Computed values

At the HSE06 level, MnP-type IrSi (space group Pnma) (+1.5% uniaxial strain along [010]) shows a theoretical energy band gap of 0.00 eV.